Calculated properties

crystal & space group & system & theory & result \\
\hline
ZrSnSe4 & P-4m2 & - & GGA-PBE & N(E) within ~0.2 eV of EF 0.214 states/eV per atom \\
Ga5AlN6 & Cm & +3% biaxial strain in the (100) plane & GGA-PBE & directionally averaged hole effective mass (harmonic mean) 0.414 m0; strain energy 22.57 meV/atom; half-trace of the in-plane stress tensor (compression negative) 10.14 GPa \\